DFT results

formula, space group, theory, remark, calculated bandgap energy [eV]
FeGa2Al6, "P-62m, hexagonal", HSE12s, doubtful: it relaxed to a cell whose proportions differ from the given one's by over 8%, 0.00